Simulation summary

Crystal; Space group; System; Functional; Remark; Result
Sr₂SnSb₂ (1 0 0) surface; P4/mbm; 12.3 Å thick film; HSEsol+SOC; doubtful; electronic DOS in a window of about ±0.2 eV centered on the Fermi energy 0.184 states/eV per atom
AgIn; -; (100) thin film, thickness t ≈ 13 Å (ordered-cell indices); LDA; -; WF 4.3 eV
RhAl₅; I4/mcm; Zn-on-Al substitution (2-fold site), 1 out of 20; LDA; -; electronic DOS in a window of about ±0.4 eV centered on the Fermi energy 0.356 states/eV per atom
Nb₄SbSe₈; F-43m; -; r2SCAN+D3(BJ); -; electronic DOS in a window of about ±0.4 eV centered on the Fermi energy 0.638 states/eV per atom
Hf₃TaSe₈; P2/m; two-dimensional (2D) nanosheet, 1 ML; rev-vdW-DF2; -; electronic DOS in a window of about ±0.2 eV centered on the Fermi energy 0.296 states/eV per atom
distrontium cerate (0 1 0) surface; Pbam; 10.3 Å thick film; r2SCAN; -; EA 1.8 eV
Co₃Ga₂ (1 1 0) surface; P4/mmm; 5.9 Å thick film; PBEsol; -; WF 4.9 eV
Ba₂SrMg (1 1 0) surface; P4mm; 9.0 Å thick film; r2SCAN; -; electronic DOS in a window of about ±0.2 eV centered on the Fermi energy 1.351 states/eV per atom
LaPt4Zn; F-43m; neutral N interstitial, 24-atom cell; optB88-vdW; -; electronic DOS in a window of about ±0.4 eV centered on the Fermi energy 0.431 states/eV per atom
In₂GaP₂As; Cm; -; HSE06; -; "calculated widest band gap in the vicinity of the Fermi level 1.204 eV; calculated E_LUMO − E_HOMO 1.204 eV"
SrAgBi; F-43m; (110) surface, 7.5 Å film; r2SCAN; -; "average distance from each atom to its closest neighbor 2.972 Å; distance between the top and bottom atomic planes of the slab 6.307 Å; closest atom–atom distance 2.754 Å"
GdPtAl4Ge2; C2/m; -; HISS; -; net magnetic moment μ 0.9 μB per atom